With HSE06 hybrid DFT, we obtain for Ga5N2As2Sb in R3m (+1% biaxial strain in the (0001) plane) a theoretical band gap of 0.00 eV.
With GGA-PBEsol, we obtain for InAl2 in R-3m an elastic constant C33 of 71.84 GPa, an elastic constant C44 of 10.48 GPa, a Drude plasma energy (mean over directions) of 8.124 eV, a Drude plasma energy (in the basal plane) of 7.217 eV, a Drude plasma energy (along c) of 9.687 eV and a resistivity times mean free path, ρλ (mean over directions) of 9.482 10⁻¹⁶ Ω m².
Calculations on NbRuAl2 in P4/mmm with DFT-LDA yield a volume of 14.5 Å³/atom.
Calculations on SrGaPO in P3m1 with GGA-PBEsol yield a static dielectric constant of 13.0.
With r2SCAN meta-GGA, we obtain for Mg2Y2LuIn in P-3m1 a density of states within about 0.4 eV of the Fermi level of 0.703 states/eV per atom, a highest zone-centre vibration of the computed cell of 241.6 cm⁻¹ and an energy of mixing from Mg2Y3In and Mg2Lu3In in the P-3m1 structure of -4.520 meV/atom.
With SevenNet-l3i5 (machine-learned potential), we obtain for WTaMoRu in P4mm an elastic constant C44 of 80.97 GPa, a Poisson's ratio (Hill average) of 0.407, a longitudinal speed of sound in a polycrystal of 4.808 km/s, a transverse speed of sound in a polycrystal of 1.905 km/s and an elastic Debye temperature of 254.6 K.
Calculations on Cd4Zn3S6Se in R3m (at 4 GPa) with HSE06 hybrid DFT yield a volume of 22.2 Å³/atom.
Calculations on alpha-BiFeO3 (uniaxial strain ∥ [0001]: -1.5%, transverse dimensions constant) with DD-PBE0 yield a magnetic moment of 0.00 μB/atom. When BiFeO3 (perovskite) is measured, the saturation moment per atom is 0.01 μB (in a saturating field, 5 K, weak ferromagnetism of canted antiferromagnet, epitaxial film, SQUID magnetometry).
Calculations on L12 Ni3Ge in Pm-3m (+0.8% uniaxial strain along [111]) with r2SCAN meta-GGA yield a volume of 11.1 Å³/atom.
With Stillinger-Weber (force field), we obtain for CdHgSeTe in Pm (+0.8% strain applied along the [001] axis) (remark: without LO-TO splitting) a highest zone-center phonon of 232 cm-1.
With GGA-PBEsol, we obtain for La3ZrO in Pm-3m a density of states within about 0.2 eV of the Fermi level of 1.018 states/eV per atom, a shear modulus (Hill average) of 32.55 GPa, a Young's modulus (Hill average) of 84.38 GPa, an elastic constant C11 of 106.5 GPa, an elastic constant C12 of 50.24 GPa and an elastic constant C44 of 35.89 GPa.
With HSE06+D3(BJ), we obtain for In2Sb2S3Se3 in R3m a theoretical band gap of 1.23 eV.
With HSE12, we obtain for A7 Sb (biaxial ε∥ = +0.5%, (11-20) plane) (remark: doubtful: the k-mesh, or the interpolation on it, may be too coarse) a density of states within about 0.2 eV of the Fermi level of 0.040 states/eV per atom.
Calculations on Au4GaAl3 in P4/mmm with GGA-PBEsol yield a formation energy of -0.23 eV/atom.
Calculations on Hg4Te3S in P-43m with GGA-PBEsol yield a transverse speed of sound in a polycrystal of 1.206 km/s and an elastic Debye temperature of 127.5 K.
With r2SCAN meta-GGA, we obtain for Na2PbI4 in Cmmm (-1.2% biaxial strain in the (001) plane) a lattice constant a of 9.030 Å, a lattice constant b of 12.88 Å, a lattice constant c of 4.632 Å, a density of 4.692 g/cm³, a mean distance to the nearest neighbour of 3.225 Å and a shortest distance from Na to its first shell of neighbours of 3.219 Å.
With r2SCAN meta-GGA, we obtain for SrMg2Zn2 in I4/mmm a formation energy of -0.18 eV/atom.
With DFT-LDA, we obtain for Li3Te in Pm-3m a theoretical band gap of 0.00 eV.
Calculations on ScInAlN3 in P-3m1 with GGA-PBEsol yield a lowest optical phonon at the zone centre (negative if imaginary) of 84.02 cm⁻¹, a mean lattice thermal conductivity at 300 K of 8.551 W/(m K), a lattice thermal conductivity across the c axis at 300 K of 9.738 W/(m K), a mean lattice thermal conductivity at 300 K with a single isotope of each element of 8.556 W/(m K), a mean electronic relative permittivity of 8.671 and a long-wavelength refractive index (mean over directions) of 2.945.
Calculations on Sc2FeRuIn2 in Amm2 (uniaxial strain ∥ [100]: +3.6%, transverse dimensions constant) with r2SCAN meta-GGA yield a lowest optical phonon at the zone centre (negative if imaginary) of 103.5 cm⁻¹.
Calculations on LiCaRuGa3 in R3m (+1.5% biaxial strain in the (0001) plane, other dimensions held) with HISS+SOC yield a theoretical band gap of 0.00 eV.
With PET-OMAD-S (machine-learned potential), we obtain for Ge3Pb6C in R3m a formation energy of 0.60 eV/atom.
Calculations on Cu5In in C2/m (biaxial ε∥ = +1.5%, (001) plane) with r2SCAN meta-GGA yield a lattice constant a of 4.625 Å, a lattice constant b of 8.148 Å, a lattice constant c of 4.471 Å, a density of 9.007 g/cm³, a mean distance to the nearest neighbour of 2.577 Å and a shortest distance from Cu to its first shell of neighbours of 2.555 Å.
Calculations on Mn5Ge in P-3m1 with optPBE-vdW (remark: doubtful) yield a formation energy of -0.01 eV/atom.